DFT results

Formula & Case & Functional & Remark & Initial-state O 1s core-level binding energy shift relative to the O average in the defect-free film [eV] & Initial-state O 1s core-level binding energy shift relative to the same atom in the defect-free structure [eV] \\
\hline
amorphous InGaZnO$_{4}$ generated with a cooling rate of 270 K/ps & O atom (neighbours Ga at 1.83 Å (which has 5 O), Zn at 1.90 Å (4 O), Zn at 1.94 Å (4 O); 3.6 Å from the defect) at an O vacancy holding one H (charge +1; as H on metal; the missing O was bonded to 2 In and 2 Ga; nearest metals Ga at 1.9 Å, In at 2.2 Å, Ga at 2.6 Å, In at 2.8 Å and In at 3.5 Å) & r²SCAN & not checked against measurements; a learned potential made the glass; without the cell's charged background, about 0.2 eV higher per unit of positive charge; with the core hole its sign may differ & -0.80 & -0.75 \\